First-principles data

(10-10) cleavage with B replacing Al atoms at the fracture plane in hexagonal aluminium nitride (AlN) (P6$_{3}$mc) (wurtzite phase, B areal density 1.62 nm⁻², i.e. 1 per 4 in-plane primitive cells, no net charge, cleavage between atomic layers separated by 1.79 Å, mixed Al/N termination on each side) was studied in r2SCAN+rVV10 on r2SCAN geometries (remark: not checked against measurements), where its change in work of separation per B solute atom vs. the undoped crystal, without surface relaxation equals -0.36 eV, its critical stress σ$_{c}$ for rigid cleavage, estimated at the r²SCAN peak-stress opening equals 45.4 GPa and its relative change in maximum cleavage stress with respect to the pristine crystal, estimated at the separation where the r²SCAN traction peaks equals 0.0 %.